Calculated properties

a mean-field microkinetic model on r²SCAN+rVV10//rev-vdW-DF2 (worse than guessing on published processes) gives thermal ALD of MoSi2 with MoF5 precursor followed by SiH3N(CH3)2 co-reactant on MoSi2(10-11) (hexagonal phase, Si termination) (doses: 10 Pa for 2 s then 100 Pa for 10 s, with 5 s purges) (remark: this model missed its lab check; saturation is unsure, as dense layers rebuild the surface; no growth of MoSi2; that may be false, as this functional puts deposition too far uphill; not yet steady) a net Mo growth per cycle (100 °C) of 0.00 atoms/nm² and a net Si growth per cycle (100 °C) of 0.00 atoms/nm². rev-vdW-DF2 gives the band of the C-H stretch of CH3 bonded to Si and W (mixed with the antisymmetric C-H stretch of CH3 bonded to N; the higher in wavenumber of 2 such; 2 modes per cell) at the reacting site after the step SiMe3(NMe2) → SiMe3* + NMe2* on clean (110) surface of tungsten (cell area 1.1 nm²) (remark: not checked against measurements; the product may have lower forms) an infrared intensity (per cell, field normal to the surface) of 9.4 km/mol. PBEsol on HSE06 geometries gives a defect pair of antisite Ga on the As sublattice and C on the As site in zincblende GaAs [F-43m] (charge 0, spin 1/2, about Cs symmetry, nucleus: As with 4 Ga at 2.45 to 2.47 Å, 4.02 Å from the atom with the most spin, mean of 2 alike) (remark: probably depends on the cell's size; the sign means little, as η is near 1) a quadrupole coupling eQVzz/h of ⁷⁵As of 14.2 MHz. r²SCAN+rVV10 gives a surface O atom (bonded to 2 Hf, and to Hf of the adsorbate; accepting an H bond from O; 0.2 Å below the adsorbate-free surface's top heavy atom) beside intact adsorbed Hf(NMe2)4 on OH-terminated m-HfO2(001) (7.6 bridging OH nm⁻²) (surface coverage 0.95 nm⁻²) (remark: at best metastable, as a reacted form is lower) a shortest bond length O-Hf of 2.10 Å, a longest bond length O-Hf of 2.11 Å, a bond length O-Hf (to the adsorbate) of 2.17 Å and a hydrogen-bond length from H to its acceptor (accepted from O) of 1.72 Å. r²SCAN-D4//ωB97X-D3(BJ) predicts that the gas-phase dissociative ionization e⁻ + Rh(iPr-amd)(C2H4) → Rh(iPr-amd)⁺ + C2H4 + 2 e⁻ (iPr-amd: N,N'-diisopropylacetamidinato) (remark: not checked against measurements) has a thermochemical threshold energy at 0 K of 8.03 eV. HSE06 on r²SCAN geometries predicts that interstitial Cr in amorphous Si3N4 (total charge 0, sample mean over the set of cells) (remark: not checked against measurements; a learned potential made the glass; the guest binds to a flaw of the glass in some cells; the glass settles at the lowest site, which raises the barrier; a lower path may be missing) has a barrier to migrate 10 Å from its lowest site of 3.94 eV. r²SCAN predicts that Rh on Si's site in 3C-SiC [F-43m] (net spin 1 μB at charge 0 and 2 μB at charge -1) (remark: one charge would lose its carrier to a band; this method missed its lab check) has a transition level above valence band (0/-1) of 1.82 eV and a transition level below conduction band (0/-1) of -0.10 eV. r²SCAN+rVV10 + spin-orbit coupling predicts that CO at the S site of a free-standing CdI2-type (1T) SnS2 monolayer (remark: such values missed their lab check) has a transition level above valence band (+1/0) of 0.93 eV, a transition level below conduction band (+1/0) of 1.02 eV, a transition level relative to the vacuum level (+1/0) of -6.18 eV, a transition level above valence band (0/-1) of 2.11 eV, a transition level below conduction band (0/-1) of -0.15 eV and a transition level relative to the vacuum level (0/-1) of -5.00 eV. harmonic transition-state theory on rev-vdW-DF2 predicts that the reaction CH3CH(CH3)OH* → CH3C(CH3)OH* + H* on Mo(110) precovered with 2.9 (CH3)3CN per nm² (1.75 nm² cell) (remark: this method missed its lab check on clean surfaces' barriers; may be too fast, as any rise to the separated fragments isn't counted) has a log10 of the forward rate constant in s⁻¹ (200 °C) of -0.3, a log10 of the forward rate constant in s⁻¹ (300 °C) of 1.9, a log10 of the forward rate constant in s⁻¹ (400 °C) of 3.4 and a log10 of the reaction probability per collision from the gas (300 °C, if the layer doesn't block it) of -11.4. r²SCAN+rVV10 gives the removal of one surface atom as ZrF4(g) on hydroxyl-terminated monoclinic ZrO2(001) with 7.5 bridging OH/nm², loaded with 5.6 HF/nm² (1.07 nm² surface cell) (remark: not checked against measurements; a lower structure may exist; a rebuilt layer, which a real surface needn't reach; an upper bound) a removal energy (at the easiest site found, with any ligands taken from the surface) of 6.98 eV. rev-vdW-DF2 gives the band of the antisymmetric C-H stretch of CH3 bonded to N (the higher in wavenumber of 2 such; 6 modes per cell) at the reacting site after the step Zr-O-H* + Hf(NMe2)4 → Zr-O-Hf(NMe2)3* + HNMe2 (earlier: ZrCl4 binds at O-H and loses Cl as HCl, then H2O replaces the grafted group's Cl with OH, releasing HCl (three times)) on α-cristobalite SiO2(101) with 4.9 single silanols per nm² (1.6 nm² cell) (remark: not checked against measurements; the product may have lower forms) an infrared intensity (per cell, field normal to the surface) of 22 km/mol. GGA-PBEsol gives wurtzite GaN with In on 8.33% of the cation sites ((0001) film at +3% biaxial strain, one quasi-random Ga44In4N48 cell, uniform polarization reversal through the layered hexagonal structure) (remark: the same calculation in r2SCAN+rVV10 missed its lab check; real films switch at far lower fields) an intrinsic coercive field from the path's steepest slope (forward) of 32.6 MV/cm and an intrinsic coercive field from the path's steepest slope (backward) of 32.5 MV/cm. r²SCAN with HSE06 band edges gives interstitial Ru in MgZn3Se4 [P-43m] (an ordered alloy) (remark: a lower state may be missing) a highest stable charge of 2 e and a lowest stable charge of 0.00 e. r²SCAN+rVV10 predicts that a 5-atom indium nucleus on the clean TiC(100) surface (unreacted with the surface) (remark: this method missed its lab check; a larger cell may hold a lower, longer shape) has an energy of the heaped or upright form less the flat-lying form of 0.48 eV. rev-vdW-DF2 predicts that the reaction Rh(EtCp)(chd)* → Rh(cyclo[C(CHCH3)CHCHCHCH])(chd)* + H* on Rh(211) precovered with 1.1 (EtCp) per nm² (1.78 nm² cell, chd: 1,3-cyclohexadiene) (remark: this method missed its lab check on clean surfaces' barriers; DFT didn't follow the whole path; it binds differently on the clean surface) has an energy of the transition state less that on the clean surface, both relative to the gas of 0.32 eV. r²SCAN gives an Si-site B substitution at the coincidence interface joining tetragonal MoSi2(110) to Si-terminated 3C-SiC(111) (solute on an Si site, 1.0 Å from the interface, 0.71 nm²/solute, 4:9 matched surface cells, rotated 0.1°, SiC strained by -2%/-2.3%) (remark: not checked against measurements; an idealized interface, with no sites tried inside the SiC) a segregation energy from a substitutional site in bulk MoSi2 (negative if bound) of -0.03 eV. binary-encounter-Bethe (BEB) theory on G0W0 levels//ωB97X-D3(BJ) gives gaseous Te(NH2)(NHtBu) (name: amido(tert-butylamido)tellurium) (remark: not checked against measurements) an electron energy at the peak of the ionization cross section of 68 eV. ωB97M-V//ωB97X-D3(BJ) gives gaseous W(CO)4(PMe3) (name: tetracarbonyl(trimethylphosphine)tungsten) a C 2p share of the extra electron's orbital in the relaxed anion of 41 %, a W 5d share of the extra electron's orbital in the relaxed anion of 22 %, a O 2p share of the extra electron's orbital in the relaxed anion of 17 %, a W 6s share of the extra electron's orbital in the relaxed anion of 4 %, a C 2s share of the extra electron's orbital in the relaxed anion of 4 % and a share of the extra electron's orbital in the relaxed anion that lies outside the free atoms' occupied shells of 9 %. ωB97M-V/SMD//B3LYP-D4 with 12 explicit outer waters and a learned potential's vibrations predicts that the aqueous conversion of [V(C6H4O2)(H2O)4]⁺ (octahedral, triplet, ligand bound by 2 phenolic O) to [V(C6H5O2)(OH)(H2O)4]⁺ (octahedral, triplet, ligand bound by 1 phenolic O, protonated at phenolic O) (balanced by liquid water; ligand, in any protonation state: catecholate) (remark: not checked against measurements; unsure by about 10 kJ/mol) has a standard Gibbs energy change at 25 °C of 46.0 kJ/mol. binary-encounter-Bethe (BEB) theory on G0W0 levels//ωB97X-D3(BJ) predicts that gaseous ZnEt(NHtBu) (name: (tert-butylamido)(ethyl)zinc) (remark: this method missed its lab check) has a peak total electron-impact ionization cross section of 23.3 Å². r²SCAN predicts that Sc on the Ti site in tetragonal PbTiO3 [P4mm] (remark: this charge state isn't settled) has a distance from the Sc atom to its nearest neighbour, O (charge +1) of 2.02 Å and a displacement of the Sc atom from the lattice site (charge +1) of 0.13 Å. HSE gives a defect pair of N on the O site and N on the O site in rutile SnO2 [P42/mnm] (charge 0, spin 1, about C2h symmetry, nucleus: Sn with 5 O at 2.03 to 2.08 Å and 1 N at 2.10 Å, 2.1 Å from the atom with the most spin, mean of 2 alike) (remark: the isotropic part lacks core polarization) an isotropic ¹¹⁹Sn hyperfine coupling a of 155 MHz and an axial ¹¹⁹Sn hyperfine coupling b (A∥ = a + 2b) of 4.46 MHz. optB88-vdW//rev-vdW-DF2 gives SiF₂I₂* → SiFI₂* + F* on the Ni/Si-terminated NiSi(010) surface (lattice parameters b < a < c) (remark: not checked against measurements) a reaction energy (each species adsorbed separately) of -1.18 eV. HSE gives V_O defect in the interface region of Al2O3 on Ge(001) (0.6 Å into amorphous Al2O3 from interface 2, the lower Ge(001) face against Al2O3, site bonded to 1 Al + 2 Ge) (remark: one site in one model; includes a wider rearrangement of the stack; not converged with the cell's size; this method missed its lab check) an effective correlation energy U (charge -1) of -1.32 eV.